Crystal  Case  Method  R(Si-As) in the transition-state geometry, new bond [Å]  R(H-Si) in the transition-state geometry, new bond [Å]  d(Si–H) at the TS (bond cleaved) [Å]  Minimum possible magnitude of the imaginary frequency at the saddle point [cm-1]
clean Si(001)-(2×1)  reaction SiH3CH3(g) → SiH2CH3* + H* (dissociative adsorption; SiH2CH3 goes to the As atom and H to the Si atom) at the two atoms of one dimer (bare Si and bare As), periodic surface cell, 2.36 nm²  r2SCAN+rVV10  2.83  1.57  1.81  175